DFT results

Y$_{4}$Ag (I4/m, tetragonal) was studied in r²SCAN, where its resistivity times mean free path along worst axis equals 41.8 ×10⁻¹⁶ Ω m².
La$_{2}$In$_{3}$Si$_{2}$ (C2/m, monoclinic) was studied in r²SCAN, where its resistivity times mean free path along worst axis equals 25.6 ×10⁻¹⁶ Ω m².
V$_{4}$SiSb$_{2}$ (I4/mcm, tetragonal) was studied in r²SCAN, where its resistivity times mean free path along worst axis equals 41.8 ×10⁻¹⁶ Ω m².
Within r²SCAN, MnAuSb$_{2}$ (Pm, monoclinic) is found to have a resistivity times mean free path along worst axis of 11.7 ×10⁻¹⁶ Ω m² and a spin polarisation of current of 26 %.
Ba$_{2}$Ni$_{3}$As$_{4}$ (Fmmm, orthorhombic) was studied in r²SCAN, where its resistivity times mean free path along worst axis equals 573 ×10⁻¹⁶ Ω m².
LaAg$_{3}$Au (P2$_{1}$/m, monoclinic) was studied in r²SCAN, where its resistivity times mean free path along worst axis equals 22.2 ×10⁻¹⁶ Ω m².
Within r²SCAN, Ba$_{2}$Mo$_{3}$As$_{3}$ (P$\bar{6}$m2, hexagonal) is found to have a resistivity times mean free path along worst axis of 233 ×10⁻¹⁶ Ω m².
Within r²SCAN, Y$_{4}$Au$_{5}$In (P4/mmm, tetragonal) is found to have a resistivity times mean free path along worst axis of 21.4 ×10⁻¹⁶ Ω m².
CrV$_{2}$O$_{6}$ (P4$_{2}$/mnm, tetragonal) was studied in r2SCAN+U, where its resistivity times mean free path along worst axis equals 321 ×10⁻¹⁶ Ω m² and its spin polarisation of current equals 100 %.
Within r²SCAN, CaLa$_{5}$Ag$_{6}$ (Cmmm, orthorhombic) is found to have a resistivity times mean free path along worst axis of 20.8 ×10⁻¹⁶ Ω m².
Hf$_{6}$PdTe$_{2}$ (P$\bar{6}$2m, hexagonal) was studied in r²SCAN, where its resistivity times mean free path along worst axis equals 133 ×10⁻¹⁶ Ω m².
Within r²SCAN, Sc2ZrCu3 (Cmmm) is found to have a resistivity times mean free path along worst axis of 16.8 ×10⁻¹⁶ Ω m².
Within r²SCAN, MnPtAl (P6$_{3}$/mmc, hexagonal) is found to have a resistivity times mean free path along worst axis of 11.6 ×10⁻¹⁶ Ω m² and a spin polarisation of current of 35 %.
Within r²SCAN, SrZnAl$_{3}$ (I$\bar{4}$m2, tetragonal) is found to have a resistivity times mean free path along worst axis of 40.3 ×10⁻¹⁶ Ω m².
Pd3Al2 (P63/mmc) was studied in r²SCAN, where its resistivity times mean free path along worst axis equals 26.1 ×10⁻¹⁶ Ω m².
Within r²SCAN, Ca$_{2}$LaAg$_{2}$Al$_{7}$ (R$\bar{3}$m, rhombohedral) is found to have a resistivity times mean free path along worst axis of 34.7 ×10⁻¹⁶ Ω m².
Within r²SCAN, BaAuGe3 (I4mm) is found to have a resistivity times mean free path along worst axis of 68.3 ×10⁻¹⁶ Ω m².
PtAu2Zn2 (Cmmm) was studied in r²SCAN, where its resistivity times mean free path along worst axis equals 15.3 ×10⁻¹⁶ Ω m².
Within r²SCAN, Pd$_{12}$Au$_{6}$Sn (R$\bar{3}$, rhombohedral) is found to have a resistivity times mean free path along worst axis of 20.7 ×10⁻¹⁶ Ω m².
ScCd2Sn (P4/mmm) was studied in r²SCAN, where its resistivity times mean free path along worst axis equals 18.5 ×10⁻¹⁶ Ω m².
Fr$_{2}$AlTe$_{3}$O$_{12}$ (R$\bar{3}$m, rhombohedral) was studied in r²SCAN, where its resistivity times mean free path along worst axis equals 125 ×10⁻¹⁶ Ω m² and its spin polarisation of current equals -100 %.
Within r²SCAN, Au$_{4}$InSn$_{2}$Bi (I4/mmm, tetragonal) is found to have a resistivity times mean free path along worst axis of 9.72 ×10⁻¹⁶ Ω m².
HgAsP (P-1) was studied in r2SCAN+rVV10, where its resistivity times mean free path along worst axis equals 30.9 ×10⁻¹⁶ Ω m².
Mo3S3Br (R-3) was studied in r²SCAN, where its resistivity times mean free path along worst axis equals 42.6 ×10⁻¹⁶ Ω m².
Within r²SCAN, Sr$_{2}$NiSbN (P4/mmm, tetragonal) is found to have a resistivity times mean free path along worst axis of 269 ×10⁻¹⁶ Ω m².
Within r²SCAN, LaNi$_{4}$Al$_{8}$ (I4/mmm, tetragonal) is found to have a resistivity times mean free path along worst axis of 19.2 ×10⁻¹⁶ Ω m².
Within r²SCAN, CaAu5In2 (Immm) is found to have a resistivity times mean free path along worst axis of 16.9 ×10⁻¹⁶ Ω m².
Dy2Rh3Si5 (Ibam) was studied in r²SCAN, where its resistivity times mean free path along worst axis equals 34.4 ×10⁻¹⁶ Ω m².
Within r²SCAN, Ca$_{3}$Al$_{2}$Ge$_{2}$ (Immm, orthorhombic) is found to have a resistivity times mean free path along worst axis of 300 ×10⁻¹⁶ Ω m².
Within r²SCAN, Ti$_{3}$TaIn$_{2}$ (P4/mmm, tetragonal) is found to have a resistivity times mean free path along worst axis of 185 ×10⁻¹⁶ Ω m².
Within r²SCAN, Np$_{2}$AsON (P3m1, trigonal) is found to have a resistivity times mean free path along worst axis of 607 ×10⁻¹⁶ Ω m² and a spin polarisation of current of 100 %.
Zr$_{3}$Fe$_{7}$Co$_{2}$ (R$\bar{3}$m, rhombohedral) was studied in r²SCAN, where its resistivity times mean free path along worst axis equals 19.2 ×10⁻¹⁶ Ω m² and its spin polarisation of current equals 59 %.